Q: What does r2SCAN+rVV10 give for rhombohedral PuAc3Cs3S8 (space group R-3m)?
A: The E_f is -2.1 eV per atom.

Q: What does r2SCAN give for orthorhombic Cr2ScB6 (space group Immm)?
A: The E_f is -0.5 eV per atom.

Q: What does r2SCAN+U give for triclinic Co2Mn3TiP6O24 (space group P1)?
A: The E_f is -2.3 eV per atom.

Task: estimate the r2SCAN result for tetragonal Ni3CoY2Si4 (space group P-4m2).
Answer: E_f -0.8 eV per atom

Task: estimate the r2SCAN result for rhombohedral InCu6Pd12 (space group R-3).
Answer: E_f -0.2 eV per atom

Task: estimate the r2SCAN result for CaHf2Rh3 (space group P4/mmm).
Answer: E_f -0.8 eV per atom

Q: What does r2SCAN give for orthorhombic Al3Au2NiZrSc2 (space group Amm2)?
A: The E_f is -0.8 eV per atom.

Task: estimate the r2SCAN+rVV10 result for hexagonal Pd2SbTe2 (space group P6_3/mmc).
Answer: E_f -0.4 eV per atom

Q: What does r2SCAN give for Ta5Ge3 (space group P63/mcm)?
A: The E_f is -0.3 eV per atom.

Task: estimate the r2SCAN result for CaY2Ni9 (space group R3m).
Answer: E_f -0.3 eV per atom

Q: What does r2SCAN+U+rVV10 give for monoclinic MnMg5Cl12 (space group C2/m)?
A: The E_f is -2.1 eV per atom.

Task: estimate the r2SCAN result for tetragonal CuPd5Ni2 (space group I4/mmm).
Answer: E_f 0.0 eV per atom

Q: What does r2SCAN+rVV10 give for triclinic C6H16CoN10O8 (space group P-1)?
A: The E_f is -0.5 eV per atom.

Task: estimate the r2SCAN result for WCr4Ru (space group F-43m).
Answer: E_f 0.3 eV per atom

Task: estimate the r2SCAN result for orthorhombic SnPd3La4 (space group Pmm2).
Answer: E_f -0.8 eV per atom

Q: What does r2SCAN give for Li2MgSiSe4 (space group Pmn21)?
A: The E_f is -1.1 eV per atom.

Task: estimate the r2SCAN result for GdRuAsO (space group P4/nmm).
Answer: E_f -2.0 eV per atom

Task: estimate the r2SCAN result for Ca5Pd2Pt (space group I4/mcm).
Answer: E_f -0.7 eV per atom

Q: What does r2SCAN give for orthorhombic germanium(II) sulfide (space group Fddd)?
A: The E_f is -0.2 eV per atom.
Experimentally, GeS (Pnma) has a formation enthalpy of -69 kJ/mol (298 K).

Q: What does r2SCAN give for Ni3Cu3In2 (space group Pmmm)?
A: The E_f is 0.0 eV per atom.

Task: estimate the r2SCAN result for tetragonal In4MgBa5 (space group P4/mmm).
Answer: E_f -0.4 eV per atom

Task: estimate the r2SCAN result for BaBr2·H2O (space group Pnma).
Answer: E_f -1.8 eV per atom
As measured, BaBr2·H2O (Pnma) has a formation enthalpy of -254.9 kcal/mol for BaBr2(H2O) (298 K).

Q: What does r2SCAN+rVV10 give for BN2H7 (space group Pbcn)?
A: The E_f is -0.2 eV per atom.

Task: estimate the r2SCAN+rVV10 result for orthorhombic SrTe2 (space group Pnma).
Answer: E_f -1.3 eV per atom

Q: What does r2SCAN give for orthorhombic Sn4Zn4Sr3 (space group Immm)?
A: The E_f is -0.5 eV per atom.

Task: estimate the r2SCAN result for trigonal CoSrIO6 (space group P312).
Answer: E_f -1.4 eV per atom

Q: What does r2SCAN+U give for monoclinic VTiInF6 (space group C2/c)?
A: The E_f is -3.0 eV per atom.

Q: What does r2SCAN give for tetragonal Au2Pd6Y (space group P4_2/mnm)?
A: The E_f is -0.5 eV per atom.

Task: estimate the r2SCAN result for triclinic PdCs4Ge2O7 (space group P-1).
Answer: E_f -1.7 eV per atom

Task: estimate the r2SCAN result for rhombohedral InTi2N (space group R-3m).
Answer: E_f -1.2 eV per atom

Q: What does r2SCAN give for tetragonal RhCoW2 (space group I4/mmm)?
A: The E_f is 0.0 eV per atom.

Task: estimate the r2SCAN+rVV10 result for monoclinic BiZr2Te (space group P2_1/c).
Answer: E_f -0.7 eV per atom